NaLaSn2O6 (space group Fm-3m) (at 12 GPa) was studied in PBEsol+D3(BJ) (remark: doubtful: it includes the strain energy of another functional's geometry), where its enthalpy relative to the P4/mmm structure equals 93.67 meV/atom.